First-principles data

## Hf₂IrAl₅ (C2/m), on the lattice of Ti2IrAl5
r2SCAN results
mean density of states in a window of roughly ±0.2 eV centred on EF: 0.382 states/eV per atom